DFT results

[r²SCAN+rVV10] polar orthorhombic (Pca21) ZrO2 with Ba on 6.25% of the cation sites and Ta on 12.5% of the cation sites, stress-free, one quasi-random Zr26Ta4Ba2O64 cell, single domain, axis 1 the long one and 3 along the polarization as counted from fluorite (remark: not checked against measurements): elastic stiffness constant C44 = 83 GPa, elastic stiffness constant C55 = 77 GPa, elastic stiffness constant C66 = 104 GPa
[DFT-LDA] polar Pca2₁ phase of ZrO2 with 6.25 cat.% Ca and 6.25 cat.% Mo, stress-free, one quasi-random Zr28Ca2Mo2O64 cell, single domain, axis 1 the long one and 3 along the polarization as counted from fluorite (remark: not checked against measurements): elastic stiffness constant C44 = 79 GPa, elastic stiffness constant C55 = 83 GPa, elastic stiffness constant C66 = 118 GPa
[r²SCAN+rVV10] polar Pca2₁ phase of HfO2 with 12.5 cat.% La and 6.25 cat.% Mo, stress-free, one quasi-random Hf26La4Mo2O64 cell, single domain, axis 1 the long one and 3 along the polarization as counted from fluorite (remark: not checked against measurements): elastic stiffness constant C44 = 77 GPa, elastic stiffness constant C55 = 64 GPa, elastic stiffness constant C66 = 99 GPa
[HSE06 hybrid DFT] polar orthorhombic (Pca21) HfO2 with Ba on 6.25% of the cation sites and Nb on 12.5% of the cation sites, stress-free, one quasi-random Hf26Nb4Ba2O64 cell, single domain, axis 1 the long one and 3 along the polarization as counted from fluorite (remark: not checked against measurements): elastic stiffness constant C44 = 88 GPa, elastic stiffness constant C55 = 62 GPa, elastic stiffness constant C66 = 101 GPa
[r2SCAN meta-GGA] Sn-substituted Pca2₁ ZrO2, 6.25% of cation sites, (111) film at 0% biaxial strain, one quasi-random Zr30Sn2O64 cell, single domain, axis 1 the long one and 3 along the polarization as counted from fluorite (remark: not checked against measurements): elastic stiffness constant C44 = 85 GPa, elastic stiffness constant C55 = 73 GPa, elastic stiffness constant C66 = 116 GPa
[r²SCAN+rVV10] polar Pca2₁ phase of ZrO2 with 3.12 cat.% Al and 3.12 cat.% V, stress-free, one quasi-random Zr30AlVO64 cell, single domain, axis 1 the long one and 3 along the polarization as counted from fluorite (remark: not checked against measurements): elastic stiffness constant C44 = 75 GPa, elastic stiffness constant C55 = 70 GPa, elastic stiffness constant C66 = 105 GPa
[r2SCAN meta-GGA] Ti-substituted Pca2₁ Hf0.5Zr0.5O2, 12.5% of cation sites, (111) film at -2% biaxial strain, one quasi-random Hf14Zr14Ti4O64 cell, single domain, axis 1 the long one and 3 along the polarization as counted from fluorite (remark: not checked against measurements): elastic stiffness constant C44 = 88 GPa, elastic stiffness constant C55 = 88 GPa, elastic stiffness constant C66 = 130 GPa
[r²SCAN+rVV10] polar Pca2₁ phase of HfO2 with 9.38 cat.% La and 9.38 cat.% V, stress-free, one quasi-random Hf26La3V3O64 cell, single domain, axis 1 the long one and 3 along the polarization as counted from fluorite (remark: not checked against measurements; the polar phase is strongly distorted): elastic stiffness constant C44 = 67 GPa, elastic stiffness constant C55 = 34 GPa, elastic stiffness constant C66 = 71 GPa